Computed values

crystal & symmetry & theory & formation energy [eV per atom] \\
\hline
ReNF & P2₁/c & DFT (r2SCAN) & -0.97 \\
Mg(OH)2·H2O & P21 & r²SCAN+D3 & -1.56 \\